| compound | space group | system | functional | remark | Bader charge of the Mn atom (defect charge 0) [e] |
|---|---|---|---|---|---|
| molybdenite (molybdenum disulphide) | P63/mmc, no. 194 | Mn interstitial (Mn_i) | r2SCAN+rVV10 | this charge state isn't settled | 0.97 |